[HSE06 (relaxed in HSE06)] N₂ as a molecular interstitial in a low-density model of amorphous InGaZnO₄ at 5.53 g/cm³, average over void-adjacent sites, EF = EC, referenced to gas-phase N₂ (remark: a learned potential made the glass; not checked against measurements; without dispersion): ΔEf (charge 0) = 0.59 eV
[optB88-vdW//rev-vdW-DF2] CH3C(C)C(CH)CH2 adsorbed on Ru(10-15) (remark: the same calculation in rev-vdW-DF2 missed its lab check): E_form using CH₄ gas and H₂ gas as references = 4.71 eV
[RPBE//rev-vdW-DF2] Al(N(CH3)3) adsorbed on Rh(111) precovered with 9.9 AlCl per nm², 1.01 nm² cell (remark: the same calculation in rev-vdW-DF2 missed its lab check on clean surfaces; an adsorbed state may be short-lived): formation energy taking Al(s), CH₄(g), NH₃(g) and H₂(g) as the reference states = 4.11 eV
[r2SCAN+rVV10//rev-vdW-DF2] chain-C6 adsorbed on Mo(110), chain-C6: a chain of bare carbon atoms (remark: the same calculation in rev-vdW-DF2 missed its lab check): E_form using CH₄ gas and H₂ gas as references = 7.29 eV
[rev-vdW-DF2] Al(CH₃CH(CH₂)CH₃) adsorbed on Al/Ir-terminated IrAl(110) (remark: this method missed its lab check): formation energy w.r.t. Al(s) + CH₄(g) + H₂(g) = 0.51 eV
[HSE06] O vacancy near the amorphous Al₂O₃/amorphous InGa₃Zn₂O₈ interface, a-Al₂O₃ side, 1.2 Å from interface 2, site with 3 Al nearest neighbors, Fermi level at the valence band maximum of a-InGa₃Zn₂O₈, O₂ molecule reference (remark: one site in one model; a nearby site is lower; a lower state of another sort isn't counted; not converged with the cell's size; a lower structure may be missing; not checked against measurements): ΔEf, charge state +2 = -2.13 eV
[HSE06] interstitial H near the interfaces of the HfO₂/SiO₂ stack on Si(110), 2.7 Å into the amorphous SiO2 from interface 3, the second interface of SiO2 with HfO2, bonded to 1 O at charge +1, bonded to 2 Hf at charge -1, Fermi level at the VBM of Si, against H2 molecules (remark: one site in one model; its depth differs with its charge; not checked against measurements): ΔEf, charge state +1 = -1.16 eV, ΔEf, charge state -1 = 0.78 eV
[optB88-vdW//rev-vdW-DF2] CH₃CH₂CH₂CH₂ on the (211) surface of iridium (remark: the same calculation in rev-vdW-DF2 missed its lab check): E_form using CH₄ gas and H₂ gas as references = 1.39 eV